Computed values

crystal; case; theory; remark; ¹⁷O QCC (C_Q) [MHz]
amorphous InGaZnO₄; "O atom (bonded to 1 In, 1 Ga and 2 Zn; 3.30 Å from the defect) at an O vacancy (charge +2; the missing O was bonded to 1 In and 2 Zn; nearest metals In at 2.2 Å, Zn at 2.4 Å, Zn at 2.5 Å, Ga at 2.7 Å and Ga at 2.8 Å)"; LAK on r²SCAN geometries; "such values missed their lab check; a learned potential made the glass"; -1.99